Simulation summary

According to harmonic transition-state theory on optB88-vdW//rev-vdW-DF2, the reaction SiH3OC(CF3)(CHC(CF3)(O))* → SiH2OC(CF3)(CHC(CF3)(O))* + H* on Ir(111) (remark: the same calculation in rev-vdW-DF2 missed its lab check on barriers; a pose with a barely broken bond is lower; the path may rise further; it probably has a faster way to split; only an estimate, as no saddle converged) has a log10 of the backward rate constant in s⁻¹ (300 °C, per site at unit coverages) of -12.2.
According to harmonic transition-state theory on r2SCAN+rVV10//rev-vdW-DF2, the reaction Rh(CO)* → Rh* + CO* on Rh(111) precovered with 9.9 AlCl per nm² (lateral cell area: 1.01 nm²) (remark: the same calculation in rev-vdW-DF2 missed its lab check on clean surfaces' barriers; the layer rearranges into a higher form than its reference, and a lower one may exist; an adsorbed state may be short-lived; the slab's lower magnetic state isn't used) has a log10 of the backward rate constant in s⁻¹ (300 °C, per site at unit coverages) of 6.3.
At the harmonic transition-state theory on rev-vdW-DF2 level, the reaction Si3H8* + Cl* → SiH3SiH2SiH2* + HCl* on Ni/Si-terminated NiSi(010) (axes b < a < c) (remark: this method missed its lab check on barriers; a lower minimum than the products' lies just after the saddle) shows a log10 of the backward rate constant in s⁻¹ (300 °C, per site at unit coverages) of 10.1.
At the harmonic transition-state theory on optB88-vdW//rev-vdW-DF2 level, BHOH(ads) → BH(ads) + OH(ads) on Ru(0001) (remark: the same calculation in rev-vdW-DF2 missed its lab check on barriers) shows a log10 of the backward rate constant in s⁻¹ (300 °C, per site at unit coverages) of 5.5.
According to harmonic transition-state theory on optB88-vdW//rev-vdW-DF2, the Mo(110) surface reaction step Zn(C₂H₅)₂(s) + MoF₆(s) → Zn(C₂H₅)₂F(s) + MoF₅(s), with (s) denoting an adsorbed surface species (remark: the same calculation in rev-vdW-DF2 missed its lab check on barriers; a bond is so stretched that an adsorbate may be little more than its pieces; the path may rise further; only an estimate, as no saddle converged; further bonds break past the saddle) has a log10 of the backward rate constant in s⁻¹ (300 °C, per site at unit coverages) of -1.6.
At the harmonic transition-state theory on RPBE//rev-vdW-DF2 level, the elementary step *SiHCl₂ → *SiHCl + *Cl over Sc/Si-terminated ScSi(010) (lattice parameters ordered c < a < b) (remark: the program warned about an electronic state; no saddle was found on the path; a reactant or product has no intact minimum; further bonds break past the saddle) shows a log10 of the backward rate constant in s⁻¹ (300 °C, per site at unit coverages) of 4.9.
According to harmonic transition-state theory on RPBE//rev-vdW-DF2, the elementary step Al(CH₃CH(CH₂)CH₃)2(Me-amd)* → Al(CH₃CH(CH₂)CH₃)(Me-amd)* + CH₃CH(CH₂)CH₃* over NiAl(110) with mixed Al/Ni termination (Me-amd: N,N'-dimethylacetamidinate) has a log10 of the backward rate constant in s⁻¹ (300 °C, per site at unit coverages) of 4.6 and a log10 of the reaction probability per collision from the gas (300 °C) of -16.8.
According to harmonic transition-state theory on RPBE//rev-vdW-DF2, the dissociation of adsorbed CH₃CH(CH₃)CH₃ into adsorbed CH₃CH(CH₂)CH₃ and H on the Al/Co-terminated CoAl(110) surface has a log10 of the backward rate constant in s⁻¹ (300 °C, per site at unit coverages) of 6.4 and a log10 of the reaction probability per collision from the gas (300 °C) of -12.1.
According to harmonic transition-state theory on optB88-vdW//rev-vdW-DF2, the reaction Mo(NH3)(Cp)* → Mo(Cp)* + NH3* on Mo/N-terminated β-Mo2N(001) (remark: the same calculation in rev-vdW-DF2 missed its lab check on barriers; the program warned about an electronic state) has a log10 of the backward rate constant in s⁻¹ (300 °C, per site at unit coverages) of 5.6.
According to harmonic transition-state theory on RPBE//rev-vdW-DF2, the reaction chain-C6* → 2 CCC* on Si-terminated tetragonal WSi2(112) (chain-C6: a chain of bare carbon atoms) (remark: the surface itself rearranges) has a log10 of the backward rate constant in s⁻¹ (300 °C, per site at unit coverages) of -6.2.
At the harmonic transition-state theory on r2SCAN+rVV10//rev-vdW-DF2 level, the reaction Al(CH3)2Cl* → Al(CH3)2* + Cl* on Al-terminated θ-CuAl2(001) precovered with 21.9 Cu per nm² (1.46 nm² cell) (remark: the same calculation in rev-vdW-DF2 missed its lab check on clean surfaces' barriers; the surface itself rearranges; the layer rearranges into a lower form than its reference; an adsorbed state may be short-lived; the layer has a lower arrangement that the search missed; the barrier may be too high, as the path starts above the reactants' lowest state; counts from the reactant's rearranged layer; the top may be too high, as its layer is in a higher form than the reactant's; the layer is metastable) shows a log10 of the backward rate constant in s⁻¹ (300 °C, per site at unit coverages) of 7.7.
At the harmonic transition-state theory on r2SCAN+rVV10//rev-vdW-DF2 level, the reaction SiFI3* → SiI3* + F* on Si-terminated tetragonal MoSi2(112) (remark: the same calculation in rev-vdW-DF2 missed its lab check on barriers; the path may rise further; a lower path, on which other bonds change too, may exist; the barrier may be far too high, as the path may not begin at the reactant's lowest pose; only an estimate, as no saddle converged) shows a log10 of the backward rate constant in s⁻¹ (300 °C, per site at unit coverages) of -9.1 and a log10 of the reaction probability per collision from the gas (300 °C) of -6.9.